DFT results

crystal	symmetry	case	functional	remark	result
Mg₃TiRh₄	No. 166	(10-10) face, film 5.0 angstroms in thickness	DFT-PBEsol	-	E_surf 2.10 J m-2
BaMgAuAg	No. 160	(11-20) face, film 4.7 angstroms in thickness	DFT-r2SCAN	-	mean density of states in a window of roughly ±0.2 eV centred on E_F 0.352 states/eV per atom
ZrTaIr2	P4/mmm	(110) surface, 10.5 Å film	HSE12s	-	computed band gap 0.00 eV
Y3PdCu2	P4/mmm	-	DFT-r2SCAN	-	length of lattice vector a 3.474 Å; cell length c 10.45 Å; D_calc 6.587 g/cm3; mean nearest-neighbor separation 3.009 Å; shortest interatomic contact 3.006 Å
α-PbO2-type GeO₂	-	selenium-on-germanium substitution, substituted fraction x = 1/8	DFT (LDA)	doubtful: it includes the strain energy of another functional's geometry	energy of substitution 4.56 eV
FeCuAl	No. 129	-	DFT-PBEsol	-	mean density of states in a window of roughly ±0.2 eV centred on E_F 0.468 states/eV per atom; electron spin polarization in an energy window around E_F -8.15 %; G_VRH 70.35 GPa; Young's modulus (Voigt–Reuss–Hill average) 182.5 GPa; stiffness matrix element C11 181.2 GPa; stiffness matrix element C12 128.8 GPa
MgZrSn	No. 129	(001) face, film 7.8 angstroms in thickness	r2SCAN+rVV10	-	vacuum work function 4.23 eV
chalcopyrite CuInSe₂	-	arsenic-on-selenium substitution, substituted fraction x = 1/16	DFT-PBEsol	-	energy of substitution 0.98 eV
MnPt2Al	-	(110) film, about 12 Å thick	DFT-r2SCAN	not the ground state	mean density of states in a window of roughly ±0.2 eV centred on E_F 0.349 states/eV per atom; electron spin polarization in an energy window around E_F -7.38 %; largest atomic spin magnetic moment 4.472 μ_B
MnCo2Ge	Fm-3m	Ni substituting for Co, 1 in 16	PBEsol+DMFT	-	maximum dynamically screened moment of a d shell in the paramagnetic state 3.380 μ_B; max. d-shell μ_inst 3.563 μ_B
Pd₄Au₅	No. 139	-	DFT-r2SCAN	-	ΔE_f -0.10 eV per atom
ordered SnS₀.₇₅Se₀.₂₅Te	No. 156	vanadium-on-tin substitution (site 1 of 4), substituted fraction x = 1/12	HSE12s	-	mean density of states in a window of roughly ±0.4 eV centred on E_F 0.223 states/eV per atom
Co₇Pt	No. 225	copper-on-platinum substitution, substituted fraction x = 1/4	DFT-r2SCAN	-	length of lattice vector a 7.145 Å; average distance from the dopant site to its 12 nearest neighbors 2.494 Å; ΔV_atom/V_atom -1.484 %
Co₂PtNiAl₂	No. 99	(110) face, film 5.9 angstroms in thickness	DFT-r2SCAN	-	vacuum work function 5.00 eV
ordered Hf₀.₇₅Zr₀.₂₅STe	No. 6	atomically thin sheet, 2-layer-thick film	r2SCAN+D3(BJ)	-	cleaving energy 0.34 J m-2
B11 TiAg	P4/nmm	Sb substituting for Ti, 1 in 16	DFT-r2SCAN	-	energy of substitution -0.22 eV